Simulation summary

According to RPBE, TiP-type hafnium phosphide has a volume of 18 Å³ per atom.

According to LDA, TiHf₃O₈ (space group P-43m) has a volume of 10 Å³ per atom.